1. Si-O bond breaking by HF(aq) in SiO2 modeled as a SiF3-OSi(OH)3 cluster, associative attack at 1 molar etchant, with 6 more water molecules included explicitly: ωB97M-V/SMD//B3LYP-D4 (remark: this method missed its lab check) gas-phase electronic component of the free-energy barrier at 25 °C 62.8 kJ mol⁻¹, continuum solvation term of the activation Gibbs energy ΔG‡ at 25 °C -32.6 kJ mol⁻¹, vibrational zero-point term in the activation Gibbs energy at T = 25 °C -3.3 kJ mol⁻¹, thermal enthalpy correction to ΔG‡ (excluding ZPE) at 25 °C 0.0 kJ mol⁻¹, activation entropy term −TΔS‡ at 25 °C -1.7 kJ mol⁻¹
2. silicon nitride wet-etch step in which aqueous HF with HCl breaks the Si-N bond of the model cluster Si(NH2)2(OH)-N(SiH3)2, associative route in 1 M pre-associated etchant with 3 extra explicit solvent waters: ωB97M-V/SMD//B3LYP-D4 (remark: this method missed its lab check; probably overstates the barrier, as another protonated group would leave first; ωB97M-V's Si-N barriers are far below those from measured etch rates) gas-phase electronic component of the free-energy barrier at 25 °C 96.3 kJ mol⁻¹, continuum solvation term of the activation Gibbs energy ΔG‡ at 25 °C -38.7 kJ mol⁻¹, vibrational zero-point term in the activation Gibbs energy at T = 25 °C -5.3 kJ mol⁻¹, thermal enthalpy correction to ΔG‡ (excluding ZPE) at 25 °C -5.0 kJ mol⁻¹, activation entropy term −TΔS‡ at 25 °C 11.9 kJ mol⁻¹